Computed values

According to r²SCAN+U shifted to the HSE06 gap, LaMgFe2O6 (P1) has a calculated absorption threshold measured from the band-gap energy of 0.04 eV, a direct optical absorption onset E_onset at 10 μm⁻¹ of 0.74 eV, an α_direct at λ = 589 nm of 17 per μm and an ideal solar cell efficiency for a 0.5 μm thick absorber with direct absorption only of 22.3 %.
According to r²SCAN, TaRuP (P-62m) has a Ta magnetic moment of 0.08 μB and a Ru magnetic moment of 0.13 μB.
At the r²SCAN level, Y8NTe4S3 (R-3m) shows a L* (CIELAB colour) of 67, a CIELAB a* of 3, a b* (CIELAB color) of 14 and a CIELAB chroma C* of 14.
At the r²SCAN+rVV10 level, Rb2S (Pnma) shows a compression modulus of 19 GPa.
At the r²SCAN level, VWRh6 (P-6m2) shows a calculated energy gap including spin-orbit interaction of 0.00 eV.
At the r²SCAN level, Hf3Ni2Cu4 (P-62m) shows a plasma frequency of 3.84 eV, a √⟨v_F²⟩ of 4.11 ×10⁵ m/s, a ρ0λ product of 14.3 ×10⁻¹⁶ Ω m², a minimum plasma energy ħω_p of 2.78 eV, a maximum Drude plasma frequency of 5.38 eV and a ρλ product along the best axis of 8.20 ×10⁻¹⁶ Ω m².
According to r²SCAN, BaCu4F12 (Im-3m) has an average volume per atom of 13.8 A^3/atom.
According to GW (G₀W₀@r²SCAN), HfTiO4 (P21212) has a calculated Eg of 4.53 eV. In the lab, HfTiO4 (orthorhombic, Pbcn) shows an optical gap of 3.42 eV (film, as deposited, indirect allowed transition, XPS Hf:Ti 0.48:0.52, optical absorption).
At the r²SCAN+rVV10 level, TlAuS2 (P4/mbm) shows a threshold photon energy ħω_ib for interband absorption of 0.77 eV, a percentage of solar radiation absorbed by an opaque slab of 66 %, a luminous transmittance T_lum for a 10 nm thin film of 36 %, a width of the photon-energy range with hyperbolic dispersion of 0.00 eV and an absorptive part ε2 of the interband dielectric function averaged from 800 to 2500 nm of 1.3.
At the r²SCAN level, ScNi9Zn2 (P4/mmm) shows an interband contribution to ε2 at 3 eV of 11 and an interband contribution to ε2 at 5 eV of 7.1.
At the r²SCAN with spin–orbit coupling level, Ba2HgTeO6 (C2/m) shows a VB spin splitting of 0.00 meV, a linear spin-splitting coefficient for holes of 0.00 eV Å, a spin splitting ΔCB of 0.00 meV and a spin-splitting coefficient αCB of 0.00 eV Å.
At the r²SCAN level, Ba2Si3O8 (P2_1) shows an elastic modulus c46 of -0.5 GPa.
At the r²SCAN level, LaAuZnAl2 (I-4m2) shows a density of states at the Fermi level of 0.36 per eV per atom.
At the HSE level, Sn2SeS (Pmc2_1) shows a calculated Eg of 0.89 eV.
According to r²SCAN, La2Rh2Cu (C2/c) has a bulk resistivity times mean free path along the axis where the product is largest of 23.8 ×10⁻¹⁶ Ω m².
According to r²SCAN+rVV10 shifted to the HSE06 gap, TeSe2 (P1) has a calculated absorption threshold measured from the band-gap energy of 0.29 eV, a direct optical absorption onset E_onset at 10 μm⁻¹ of 2.00 eV, an α_direct at λ = 589 nm of 22 per μm and an ideal solar cell efficiency for a 0.5 μm thick absorber with direct absorption only of 21.9 %.
At the HSE level, RbLiPbO2 (C2/m) shows a calculated minimum direct energy gap of 3.59 eV, a calculated energy gap including spin-orbit interaction of 3.34 eV and a calculated lowest direct bandgap including spin-orbit interaction of 3.56 eV.
At the r²SCAN level, Nb9Pt4Ga (I4/mcm) shows an E_f of -0.52 eV per atom.
According to r²SCAN, Sr6SnGe2 (Immm) has a mean Sr Bader volume of 25.4 Å³, a mean Sn Bader volume of 67.1 Å³ and a mean Ge Bader volume of 44.7 Å³.
According to r²SCAN, HfZrBiAs (P-3m1) has a dNN(Hf–As) of 2.66 Å, a dNN(Zr–As) of 2.68 Å and a dNN(Hf–Bi) of 3.00 Å.
At the r²SCAN level, AlCrS3 (Pnma) shows an average Bader charge of Al of 2.35 e, an average Bader charge of Cr of 1.42 e and an average Bader charge of S of -1.26 e.
According to r²SCAN shifted to the HSE06 gap with spin–orbit coupling, LuTeI (P3m1) has an ordinary-ray index of refraction at a wavelength of 589 nm of 2.78 and a refractive index nc at 589 nm of 2.50.
According to r²SCAN, AgIn (C2/m) has a L* (CIELAB colour) of 90, a CIELAB a* of 2, a b* (CIELAB color) of -1 and a CIELAB chroma C* of 2.
At the r²SCAN level, SrMnSbO6 (P312) shows an average spin moment ms per Mn site including the moments it induces of 1.99 μB.